First-principles data

Crystal & Symmetry & Case & Method & Remark & Formation energy E_f [eV] \\
\hline
Ge3C & P3m1 & neutral C-on-Ge antisite (next to 3 C), 36-atom cell, C-rich & PBE & - & 4.71 \\
ordered GeS0.25Se0.75 & - & point defect V_Se⁰ (site 2 of 3) in a sheet, 32-atom supercell, referenced to the pure elements & r2SCAN & doubtful: it includes the strain energy of another functional's geometry & 1.99 \\
SnCdSeTe & No. 160 & point defect Se_i⁰, 28-atom supercell, referenced to the pure elements & MACE-MPA-0 (machine-learned potential) & - & 0.98 \\
ordered W0.25Mo0.75S1.5Se0.5 & No. 25 & point defect S_Mo⁰ (next to 2 S and 4 Se), 24-atom supercell, referenced to the pure elements & PET-MAD-S 1.6+D3(BJ) (machine-learned potential) & - & 5.48 \\
AlN & - & point defect V_Al⁰, Al-rich chemical potentials, 36 atoms per supercell, biaxial ε∥ = +1% in (0001) & MACE-MPA-0 (machine-learned potential) & - & 8.35 \\
GeBi2Te4 & No. 166 & point defect Bi_Te⁰ (3-fold site), 28-atom supercell, referenced to the pure elements & PET-MAD-S 1.6 (machine-learned potential) & doubtful: it includes the strain energy of another functional's geometry & 0.64 \\
ordered Ga0.75Al0.25As & No. 156 & point defect V_Ga⁰ (site 2 of 3), 32-atom supercell, referenced to the pure elements & PBE+D4 & doubtful: it includes the strain energy of another functional's geometry & 3.38 \\
MgZnF4 & Cmmm & neutral Mg vacancy, under -2% of biaxial strain in the (001) plane ({001} on the underlying tetragonal axes), 24-atom cell, from the pure elements & LDA & - & 12.77 \\
ordered Hf0.25Zr0.5Ti0.25Si2 & No. 8 & point defect Ti_Si⁰ (site 3 of 6), 24-atom supercell, referenced to the pure elements & PBE & - & 1.32 \\
ordered GaAl0.5In0.5O3 & No. 146 & point defect In_Ga⁰ (site 1 of 2), 40-atom supercell, referenced to the pure elements & MACE-MPA-0 (machine-learned potential) & - & 1.28 \\
ordered Hf0.5Ti0.5IrSi2 & No. 6 & point defect V_Si⁰ (site 4 of 4), 32-atom supercell, referenced to the pure elements & PBEsol & - & 0.42 \\
W2C & Pbcn & neutral C interstitial, 24-atom cell, W-rich & PBEsol & - & 1.82 \\
HfCaAs2 & No. 166 & point defect O_i⁰, 28-atom supercell under -0.5% (0001) biaxial strain ({111} of the parent cubic lattice), pure-element chemical potentials & TPSS & doubtful: it includes the strain energy of another functional's geometry & -1.75 \\
ordered Si0.5Ge1.5N2O & No. 1 & point defect Si_Ge⁰ (site 1 of 3), 30-atom supercell, referenced to the pure elements & PBE & doubtful: it includes the strain energy of another functional's geometry & -2.75 \\
TlYbSSe & No. 160 & point defect V_Tl⁰, 28-atom supercell, referenced to the pure elements & r2SCAN & doubtful: it includes the strain energy of another functional's geometry & 1.50 \\
ordered YSc1.5In0.5N3 & No. 8 & point defect N_i⁰, 24-atom supercell, referenced to the pure elements & r2SCAN & doubtful: it includes the strain energy of another functional's geometry & 2.73 \\
CdCuBe4 & No. 216 & point defect V_Cu⁰, 24-atom supercell, referenced to the pure elements & PET-MAD-S 1.6 (machine-learned potential) & - & 1.02 \\
CuSnO2 & No. 99 & point defect Sn_Cu⁰, 32-atom supercell, referenced to the pure elements & optB88-vdW & doubtful: it includes the strain energy of another functional's geometry & -1.76 \\
ordered In0.8Al0.2As0.4Sb0.6 & No. 8 & point defect Sb_As⁰ (next to 3 Al and 1 In), 30-atom supercell, referenced to the pure elements & PBE & doubtful: it includes the strain energy of another functional's geometry & 0.27 \\
ordered Sn0.75Ge0.25O2 & No. 47 & point defect V_Sn⁰ (site 1 of 3), 24-atom supercell, referenced to the pure elements & PBEsol & - & 12.29 \\
ZrCuSi2 & P4/nmm & neutral Cu vacancy, 32-atom cell, from the pure elements & PBEsol & - & 1.55 \\
ordered Sn0.5Ge0.25Si0.25 & No. 156 & point defect V_Sn⁰ (next to 1 Ge and 3 Si), 32-atom supercell, referenced to the pure elements & LDA & - & 2.73 \\
Si2CGe & No. 156 & point defect Ge_C⁰ (site 2 of 2), 32-atom supercell, referenced to the pure elements & r2SCAN+D3(BJ)-ATM & - & 0.19 \\
ordered Ge0.125Si0.875 & No. 160 & point defect V_Ge⁰, 32-atom supercell, Ge-rich conditions & PBEsol & doubtful: it includes the strain energy of another functional's geometry & 2.99 \\